DFT results

| crystal | symmetry | functional | remark | formation energy [eV/atom] | observed |
|---|---|---|---|---|---|
| monoclinic YCuAg | #12 | vdW-DF2 | - | -0.36 | - |
| cubic LiAsF$_6$ | #225 | RPA@r2SCAN | - | -2.55 | - |
| NbOFBr2 | C2 | rVV10 | - | -2.13 | - |
| Hg3SeTe2 | P63mc | DFT-PBEsol | - | -0.15 | - |
| orthorhombic YZrB$_4$ | #71 | MS2 | doubtful: it includes the strain energy of another functional's geometry | -0.80 | - |
| monoclinic BaRaPdO$_3$ | #15 | DFT-PBEsol | - | -1.97 | - |
| AgCu2Br4 | I-4 | PET-OMat-S (machine-learned potential) | - | -0.46 | - |
| orthorhombic SrS$_3$ | #41 | PBEsol+D3(BJ) | - | -1.26 | - |
| double perovskite Ba$_2$LuSbO$_6$ | - | SCAN+rVV10 | - | -3.07 | - |
| tetragonal Ti$_2$ZrZn$_3$ | #123 | DFT-HSE06 | doubtful: it includes the strain energy of another functional's geometry | -0.21 | - |
| monoclinic CaAl$_4$O$_7$ | #15 | SevenNet-0 (machine-learned potential) | - | -3.09 | formation enthalpy -950.7 kcal/mol, or -3.436 eV/atom (298 K) |
| tetragonal ZnGa$_2$GeN$_4$ | #121 | PET-MAD-S 1.6+D3(BJ) (machine-learned potential) | - | -0.57 | - |